Calculations on the reaction Ru(EtCp)(NC4H4) → C11H12NRu* + H* (by C-H scission; Ru(EtCp)(NC4H4) = (ethylcyclopentadienyl)(pyrrolyl)ruthenium) at a full inhibitor layer of butanethiol (bound by BuSH → C4H9S* + ½ H2; 5.7 per nm²), less one molecule per cell, on bare Ru(0001) surface (1.57 nm² surface unit cell) with r2SCAN+rVV10 (remark: an unconfirmed saddle) yield a q$_{Bader}$ of the reacting C atom at the transition state of -0.22 e and a q$_{Bader}$ of the reacting H atom at the transition state of 0.00 e.